| compound | theory | remark | valence offset (film less substrate) [eV] | conduction offset (film less substrate) [eV] |
|---|---|---|---|---|
| monoclinic La₂Si₂O₇(011)/tetragonal AlInP₂(100) [zincblende (110)] interface, lattice match 2 | r2SCAN+rVV10 with HSE06 band edges | - | -2.24 | 2.52 |
| orthorhombic LaScO₃(100)/cubic GaP(110) interface | r2SCAN+rVV10 with HSE06 band edges | - | -2.71 | 0.917 |
| trigonal GeO₂(101̄0)/hexagonal ScAl₃C₃(0001) interface | r2SCAN+rVV10 with HSE06 band edges | - | -4.69 | 0.0117 |
| cubic LiBr(100)/monoclinic HfO₂(101̄) interface | r2SCAN+rVV10 with HSE06 band edges | - | 0.303 | 0.771 |
| P63/mmc MoS2(0001) on Pm-3m LaAlO3(110) | r2SCAN+rVV10 with HSE06 band edges | - | 2.00 | -1.42 |
| trigonal Ge₂Sb₂Te₅(0001)/monoclinic HfS₃(001) interface | r2SCAN+rVV10 with HSE06 band edges | - | 1.69 | 0.0857 |
| scheelite CaWO₄(001)/trigonal Ge₂Sb₂Te₅(0001) interface | r2SCAN+rVV10 with HSE06 band edges | - | -3.73 | 1.52 |
| orthorhombic Zr₃N₄(100)/hexagonal ZnO(101̄0) interface | r2SCAN+rVV10 with HSE06 band edges | - | 1.13 | 0.564 |
| tetragonal TeO₂(110)/monoclinic YTaO₄(010) interface | r2SCAN+rVV10 with HSE06 band edges | - | 1.48 | -0.0297 |
| trigonal BaSb₂O₆(101̄2)/cubic AgCl(100) interface | r2SCAN+rVV10 with HSE06 band edges | - | -1.36 | 1.15 |
| P-3m1 ZrSe2(0001) on P63/mmc BN(0001) | r2SCAN+rVV10 with HSE06 band edges | - | 0.834 | -3.84 |
| rhombohedral PrAlO₃(101̄4)/monoclinic La₂Si₂O₇(011) interface, lattice match 2 | r2SCAN+rVV10 with HSE06 band edges | 4f levels left out | -0.365 | -1.87 |
| rhombohedral CsICl₂(011̄2)/cubic Si(110) interface | r2SCAN+rVV10 with HSE06 band edges | - | 0.126 | 2.22 |
| P-421m BaTe3(101) on I4/mcm SrS2(100) | r2SCAN+rVV10 with HSE06 band edges | - | -0.170 | -1.16 |
| zinc-blende BeTe(110)/tetragonal BaCu₂O₂(100) interface | r2SCAN+rVV10 with HSE06 band edges | - | -0.670 | -0.870 |
| HfO₂(001) [Pbca]/PbFCl-type BaHBr(001) interface | r2SCAN+rVV10 with HSE06 band edges | - | -2.27 | -0.342 |